Computed values

| formula | symmetry | functional | theoretical Eg (direct) [eV] |
|---|---|---|---|
| Al3P2As | P3m1, no. 156 | PBE | 2.316 |